First-principles data

When Pt2NiTe6 (P-31m) is calculated with AM05, the calculated bandgap energy is 0.00 eV.